{"compound": "Cu2InAlS4", "space_group": "I-4, No. 82", "system": "Cu on the In site", "method": "r2SCAN with HSE06 band edges", "unpaired electrons (charge 0)": 2, "unpaired electrons (charge -1)": 1, "unpaired electrons (charge -2)": 0.00}
{"compound": "β-Si3N4", "space_group": "P63/m", "system": "P on N's site, site 6h at 0.33 0.3 0.25", "method": "r2SCAN with HSE06 band edges", "remark": "further charges may be stable", "transition level above valence band (+2/+1) [eV]": 0.03, "transition level below conduction band (+2/+1) [eV]": 5.74, "transition level above valence band (+1/0) [eV]": 0.95, "transition level below conduction band (+1/0) [eV]": 4.81, "transition level above valence band (0/-2) [eV]": 5.09, "transition level below conduction band (0/-2) [eV]": 0.68}
{"compound": "La2OSeF2", "space_group": "R-3m, No. 166", "system": "neutral O vacancy, O-rich", "method": "r2SCAN meta-GGA", "defect formation energy [eV]": 6.62}
{"compound": "SnTe2S6", "space_group": "C2/m, No. 12", "system": "(40-1) facet, S termination above Te", "method": "r2SCAN+rVV10", "tensile surface stress averaged over directions [N/m]": 0.2}
{"compound": "cubic indium oxide", "system": "complex of O-site C and In-site W", "method": "HSE06 hybrid DFT", "remark": "the host may rearrange around C_O–W_In(+8); C_O–W_In(+8) may not be converged; C_O(+5) may not be converged; a level of C_O–W_In may be missing", "binding energy (positive if they attract) (C_O(+5) + W_In(+3) → C_O–W_In(+8)) [eV]": -4.81}
{"compound": "Ho3Mn3Ga2Si", "space_group": "P-62m, No. 189", "system": "(0001) facet, Mn3Ga2 termination above Ho3Si", "method": "r2SCAN meta-GGA", "work function [eV]": 4.03}
{"compound": "Au4SnBi5", "space_group": "C2/m, No. 12", "method": "r2SCAN+rVV10", "calculated band gap with spin-orbit coupling [eV]": 0.00}
{"compound": "celestine (strontium sulfate)", "system": "Sr-site Tm, growth conditions most conducive to defect formation", "method": "r2SCAN with HSE06 band edges", "formation energy with Fermi level in mid gap [eV]": 1.33}
{"compound": "palladium silicide", "space_group": "P-62m, No. 189", "system": "neutral Pd vacancy, 3f site (0.39, 0, 0), under Pd-rich conditions", "method": "r2SCAN meta-GGA", "defect formation energy [eV]": 1.56}
{"compound": "germanium diselenide", "space_group": "Fdd2, No. 43", "system": "Se-site F, 16b (0.06, 0.13, 0.67)", "method": "r2SCAN+rVV10 with HSE06 band edges", "emission width at 300 K (hole capture at charge 0) [eV]": 0.46}
{"compound": "HfZr2FeCu2Al3", "space_group": "Amm2, No. 38", "system": "(011) facet, Al termination above ZrFeAl, Al, Cu and Hf", "method": "r2SCAN meta-GGA", "work function [eV]": 4.28}
{"compound": "Ga4SbAs3", "space_group": "P-43m, No. 215", "system": "Sb on the Ga site, growth conditions most conducive to defect formation", "method": "r2SCAN+rVV10 with HSE06 band edges", "remark": "further charges may be stable", "formation energy with Fermi level at valence band top (charge +2) [eV]": 0.95, "formation energy with Fermi level at valence band top (charge +1) [eV]": 1.27, "formation energy with Fermi level at valence band top (charge 0) [eV]": 1.87}
{"compound": "CaV2O4", "space_group": "C2221", "system": "(110) surface, ending in O over 2 V", "method": "r2SCAN+U", "filled surface states above valence top [eV]": 0.42, "tensile surface stress averaged over directions [N/m]": 0.1}
{"compound": "Ba2O", "space_group": "P4/nmm, No. 129", "system": "(101) facet, Ba termination above O", "method": "r2SCAN+rVV10", "surface energy [J/m2]": 0.36}
{"compound": "Pt3Cd", "space_group": "Cmmm", "system": "(010) surface, ending in half a plane of Pt over PtCd", "method": "r2SCAN meta-GGA", "outer atoms move out from slab middle (Pt) [Å]": -0.28}
{"compound": "InMo6S8", "space_group": "R-3", "system": "(10-11) surface, ending in half a plane of In over S", "method": "r2SCAN meta-GGA", "work function [eV]": 4.87}
{"compound": "Cu3VTe3S", "space_group": "R3m, No. 160", "system": "S vacancy, growth conditions most conducive to defect formation", "method": "r2SCAN with HSE06 band edges", "formation energy with Fermi level at valence band top (charge +1) [eV]": 2.38, "formation energy with Fermi level at valence band top (charge 0) [eV]": 2.87}
{"compound": "BiSnSbO6", "space_group": "P312", "system": "Sn on Sb's site", "method": "r2SCAN with HSE06 band edges", "transition level above valence band (0/-1) [eV]": 0.02, "transition level below conduction band (0/-1) [eV]": 3.43}
{"compound": "stoiberite (Cu5V2O10)", "system": "(001) facet, Cu termination above 2 O, CuO and CuVO, from the bulk band edges", "method": "HSE06 hybrid DFT", "electron affinity [eV]": 4.44}
{"compound": "anorpiment (As2S3)", "space_group": "P-1", "system": "(001) surface, ending in S over As, S, As, S and S", "method": "r2SCAN+rVV10", "cleavage energy [meV/Å²]": 19.3, "tensile surface stress averaged over directions [N/m]": 0.0}
{"compound": "chalcopyrite InAlAs2", "space_group": "I-42d", "system": "Si on Al's site", "method": "DD-RSH-CAM", "transition level above valence band (+1/0) [eV]": 1.79, "transition level below conduction band (+1/0) [eV]": 0.00}
{"compound": "Cu3Mn2F12·12H2O", "space_group": "P-1, No. 2", "system": "(101) facet, 4 H termination above 2 F, from the bulk band edges", "method": "HSE06 hybrid DFT", "ionization energy [eV]": 7.28}
{"compound": "cubic scandium oxide", "system": "complex of Sc-site Mg and an O vacancy", "method": "r2SCAN meta-GGA", "remark": "at or just beyond a band edge in HSE06", "transition level above valence band (-1/-2) [eV]": 4.81}
{"compound": "LaPt2B", "space_group": "P6222, No. 180", "system": "(10-10) facet, half a plane of LaB termination above 2 Pt", "method": "r2SCAN meta-GGA", "outer atoms move out from slab middle (La) [Å]": -0.13, "outer atoms move out from slab middle (B) [Å]": -0.19}
{"compound": "Mg2SnGeN4", "space_group": "Pmn21, No. 31", "system": "(110) facet, GeN termination above MgN, from the bulk band edges", "method": "r2SCAN meta-GGA", "ionization energy [eV]": 5.49}
{"compound": "Al4SiC4", "space_group": "P63mc", "system": "self-trapped hole", "method": "r2SCAN meta-GGA", "remark": "no self-trapped carrier was found", "trapping energy [eV]": 0.00}
{"compound": "luzonite-type InGa3P4", "system": "neutral Ga vacancy, Ga-rich", "method": "r2SCAN meta-GGA", "unrelaxed formation energy [eV]": 4.89}
{"compound": "rutile tin dioxide", "system": "complex of an O vacancy and an O vacancy", "method": "r2SCAN meta-GGA", "remark": "v_O–v_O(+4) may not be converged", "lowest energy found relative to the nearest pair (charge +4, 4.12 Å apart) [eV]": 0.86, "lowest energy found relative to the nearest pair (charge +4, 4.13 Å apart) [eV]": 1.10, "lowest energy found relative to the nearest pair (charge +4, 4.71 Å apart) [eV]": 0.09, "lowest energy found relative to the nearest pair (charge +4, 4.76 Å apart) [eV]": -0.04}
{"compound": "V0.25Ge0.75O2", "space_group": "P42/mnm", "system": "random alloy", "method": "r2SCAN+U", "mixing energy [meV/atom]": -2.2, "interaction parameter [eV per shared site]": -0.035, "net spin moment [μB/atom]": 0.08, "density [g/cm³]": 5.82, "volume above Vegard's law [%]": -0.1}
{"compound": "wurtzite gallium nitride", "space_group": "P63mc, No. 186", "system": "complex of N-site C and N-site C", "method": "r2SCAN meta-GGA", "binding energy (positive if they attract) (C_N(+1) + C_N(+1) → C_N–C_N(+2)) [eV]": 1.41, "binding energy (positive if they attract) (C_N(-1) + C_N(0) → C_N–C_N(-1)) [eV]": 0.40, "binding energy (positive if they attract) (C_N(-1) + C_N(-1) → C_N–C_N(-2)) [eV]": -0.47}
{"compound": "ZnInGaO4", "space_group": "R3m", "system": "interstitial Mg", "method": "r2SCAN with HSE06 band edges", "remark": "further charges may be stable", "transition level above valence band (+2/+1) [eV]": 2.90, "transition level below conduction band (+2/+1) [eV]": 0.11, "transition level below conduction band (+1/0) [eV]": 0.03}
{"compound": "Rb2YScTe4", "space_group": "P2/m", "system": "interstitial H, in the growth that favours it most", "method": "r2SCAN+rVV10 with HSE06 band edges", "remark": "further charges may be stable", "formation energy with Fermi level at valence band top (charge +1) [eV]": 1.14, "formation energy with Fermi level at valence band top (charge -1) [eV]": 2.77}